Calculated properties

When interstitial C next to interstitial H in C [Fd-3m] (in its lowest form at each charge) is calculated with r²SCAN, the relaxation volume in charge state +1 with the Fermi level at the valence band maximum is 12.8 Å³, the relaxation volume in charge state +1 with the Fermi level at the conduction band minimum is 13.7 Å³, the min. slope of formation energy vs. (001) biaxial tensile strain across orientational variants of the defect, q = +1, E_F = VBM is -795 meV/%, the largest (most positive) strain derivative of the formation energy among defect orientations, (001) biaxial tension, charge state +1, Fermi level at the valence band maximum is -347 meV/%, the strain sensitivity of the defect formation energy under [110] uniaxial tensile stress, signed minimum over orientations (q = +1, Fermi level at VBM) is -415 meV/% and the max. dE_f/dε over orientations (uniaxial stress ∥ [110], tensile ε > 0, q = +1, E_F = E_VBM) is -145 meV/%.